DFT (PBEsol) gives InGa$_{3}$Al$_{2}$P$_{6}$ (C2) a volume of 21 Å³ per atom.